Compound & Symmetry & System & Theory & γ_surf [J m⁻²] \\
\hline
Pb₄SnSeTe₄ & No. 107 & (110) surface plane, 12.7 Å thin film & hybrid DFT (HSE06) & 0.08 \\